Calculated properties

## ligand-exchange pathway from ScH2Cl + BH3 to ScH3 + BH2Cl in the gas phase
collision-limit rate theory on ωB97M-V//ωB97X-D3(BJ) results
remark: not checked against measurements; no saddle was found, and the real rate may be far lower; the pair may be trapped as a complex
log₁₀ of an upper limit to the reaction efficiency per collision at 100 °C in the high-pressure limit: -18.3
log₁₀ of an upper limit to the reaction efficiency per collision at 200 °C in the high-pressure limit: -14.4
log₁₀ of an upper limit to the reaction efficiency per collision at 300 °C in the high-pressure limit: -12.0
log₁₀ of an upper limit to the reaction efficiency per collision at 400 °C in the high-pressure limit: -10.2

## free-standing Hf0.5Zr0.5O2 slab (parent phase: polar orthorhombic Pca21, orientation: (101), cation layers: 8), 3 HCl adsorbed for every 37 Å² of each face, alternately stacked Hf and Zr planes, polar direction parallel to c
r2SCAN on r2SCAN+rVV10 geometries results
remark: not checked against measurements
E(parent bulk) − E(monoclinic P21/c bulk): 54.6 meV per cation

## boron monoarsenide in No. 216, substitutional C on the As site at the B-core 90° Shockley partial, Burgers vector 1/6⟨112⟩, line along ⟨110⟩, glide plane (111), core structure: glide set, with the double-period reconstruction, one defect per 13.5 Å of line
HSE06 on r2SCAN geometries results
remark: the same calculation in r2SCAN missed its lab check in Si; includes the potential of a charged line, which depends on the cell
defect–dislocation interaction energy, attraction counted as positive, Fermi energy 0.13 eV above the valence band edge: 0.69 eV
defect–dislocation interaction energy, attraction counted as positive, Fermi energy 0.98 eV above the valence band edge: 0.40 eV

## Ag-decorated Σ5 (310)[001] symmetric tilt grain boundary in bcc W, sitting substitutionally on W positions, solute excess counted as 6.3 solute atoms per nm²
r2SCAN + Landauer transport results
remark: this method missed its lab check on pure metals' clean boundaries; the solute changed the boundary's structure; may not be converged
change in specific resistance relative to the clean grain boundary: 0.92 fΩ m²
RA: 2.06 fΩ m²
average electron reflection coefficient: 64.2 %
Landauer conductance per unit cross-sectional area: 0.3120 ×10¹⁵ S/m²

## the reaction Mo(N(CH3)2)4* → Mo(CH3NCH2)(N(CH3)2)3* + H* on Si-terminated tetragonal MoSi2(112)
harmonic transition-state theory on optB88-vdW//rev-vdW-DF2 results
remark: the same calculation in rev-vdW-DF2 missed its lab check on barriers
log10 k_f(200 °C) in s⁻¹: 1.7
log10 k_f(300 °C) in s⁻¹: 3.7
log10 k_f(400 °C) in s⁻¹: 5.1
log10(k_rev/s⁻¹) at 300 °C, per site at unit coverages: -0.9
log10 of the reactive uptake coefficient per gas-surface collision at T = 300 °C: 0.0

## atomic chlorine adsorbed on ZrAl3(110) (D0_23 structure, Al termination), periodic surface cell of 1.47 square nanometres
rev-vdW-DF2 results
work function at a coverage of 9.5 per nm²: 5.06 eV
average net Bader charge on each adsorbate at 9.5 nm^-2: -0.82 e
work function at a coverage of 10.2 per nm²: 4.87 eV
average net Bader charge on each adsorbate at 10.2 nm^-2: -0.83 e

## non-crystalline Ga-Zn oxide of metal composition Ga:Zn = 2:1, Ga atom (bonded to 5 O; to 4 O without the defect; 2.34 Å from the defect) at an O vacancy (charge +2; the missing O was bonded to 2 Ga and 1 Zn; nearest metals Ga at 2.3 Å, Ga at 2.5 Å, Ga at 2.6 Å, Zn at 3.1 Å and Ga at 3.4 Å)
r2SCAN meta-GGA results
remark: not checked against measurements; a learned potential made the glass; without the cell's charged background, about 0.2 eV higher per unit of positive charge; with the core hole its sign may differ
initial-state Ga 1s binding energy relative to the average for gallium in the defect-free film: 0.29 eV
ΔE_B(Ga 1s, initial state) with respect to the same site in the defect-free cell: 0.46 eV

## interstitial O near the interface of amorphous HfO2 on amorphous InGaZnO4, 3.2 Å into the amorphous HfO2 from interface 2, bonded to 1 Hf + 1 O at charge +2, bonded to 1 Ga + 2 In + 1 Zn at charge -2
HISS results
remark: one site in one model; a metastable level in HSE06; not converged with the cell's size; its depth differs with its charge; the same calculation in HSE06 missed its lab check
(+2/+1) charge transition level above the VBM of amorphous InGaZnO4: 2.13 eV

## Si(110)–SiO2 interface, interstitial H (charge -1; 1.1 Å into the amorphous SiO2 from the interface; nearest its centre are H at 0.0 Å, Si at 1.5 Å and O at 2.4 Å) in a stack
PBEsol on HSE06 geometries results
remark: atoms' shifts narrowly missed their lab check; one small model of the interface
initial-state shift in the 2p binding energy of one silicon atom caused by the defect centered 3.2 Å away: -0.36 eV
initial-state shift in the 1s binding energy of one oxygen atom caused by the defect centered 3.2 Å away: -0.15 eV
initial-state shift in the 1s binding energy of one oxygen atom caused by the defect centered 3.5 Å away: -0.16 eV
initial-state shift in the 1s binding energy of one oxygen atom caused by the defect centered 3.6 Å away: -0.17 eV
initial-state shift in the 1s binding energy of one oxygen atom caused by the defect centered 3.8 Å away: -0.17 eV
change in Si 2p binding energy on introducing the defect (initial-state model, 2-atom average at 3.9 Å from the defect centre): -0.15 eV

## monoclinic hafnium(IV) oxide, carbon–tungsten defect pair (C_O–W_Hf), charge -1, spin 1/2, on the O site with 4 Hf at a mean 2.20 Å, about C1 symmetry, nucleus: W with 1 C at 1.85 Å and 6 O at 2.00 to 2.71 Å, part of the defect and with the most spin
DD-PBE0 on HSE06 geometries results
remark: transition-metal guests' couplings missed their lab check; the orbital term is left out, and may be large; the isotropic part lacks core polarization
axial part b of the tungsten-183 hyperfine interaction (A∥ = a_iso + 2b): -34.1 MHz

## gaseous ZnCl(NMe2), name: chloro(dimethylamido)zinc
G0W0@ωB97X-D3(BJ)//ωB97X-D3(BJ) results
remark: not checked against measurements
binding energy of occupied level 2 counted down from the HOMO, degenerate levels counted once: 11.6 eV
binding energy of occupied level 3 counted down from the HOMO, degenerate levels counted once: 11.7 eV
binding energy of occupied level 4 counted down from the HOMO, degenerate levels counted once: 13.0 eV
binding energy of occupied level 5 counted down from the HOMO, degenerate levels counted once: 13.3 eV
binding energy of occupied level 6 counted down from the HOMO, degenerate levels counted once: 13.9 eV
binding energy of occupied level 7 counted down from the HOMO, degenerate levels counted once: 15.1 eV

## dissociation of adsorbed AlCl3 into adsorbed AlCl2 and Cl on Al/Ir-terminated IrAl(110) at a preadsorbed Ir coverage of 15.6 nm⁻², periodic surface cell of 1.02 square nanometres
rev-vdW-DF2 results
remark: this method missed its lab check on clean surfaces' barriers
apparent activation energy relative to the gas-phase reactant: -2.02 eV

## protolytic elimination of CH4 from SiH(CH3)2(OH) + H2O to form SiH(CH3)(OH)2 in the gas phase
ωB97X-D3(BJ) results
Δ_rS(298 K, 1 bar): -14.4 J/(mol K)
ΣZPE(products) − ΣZPE(reactants): 3.2 kJ/mol

## an O vacancy in amorphous In-Sn-Zn oxide (In:Sn:Zn = 1:1:1), mean over sites
r2SCAN meta-GGA results
remark: a learned potential made the glass; probably too shallow; leaves out levels buried in the valence band, so may be too shallow; some of its traps are shallow in r2SCAN, and may ionise in a larger cell
position of the filled Kohn-Sham defect state relative to the CBM, q = 0: -0.35 eV

## fluorinated β-Ga2O3(010), with 11.6 F per nm², ligand transfer F* + SiBr(CH3)3 → Br* + SiF(CH3)3, which hands Br to a top Ga atom (originally bonded to 3 F and 2 O), 1.37 nm² cell
RPBE//r2SCAN+rVV10 results
remark: not checked against measurements; the ligand ends on another atom; the surface is metastable, as it has a lower form
reaction energy from the most strongly bound state found to the separated products: -0.09 eV

## non-crystalline In-Zn oxide of metal composition In:Zn = 5:1, In atom (bonded to 6 O at 2.13 to 2.33 Å), defect-free, melt-quenched sample 4
HSE06 on r2SCAN geometries results
remark: such values missed their lab check, which had only other elements; a learned potential made the glass
¹¹⁵In C_Q: 143 MHz